First-principles data

TcO5S in C2/c, No. 15; DFT-HSE06; calculated minimum direct band gap 1.88 eV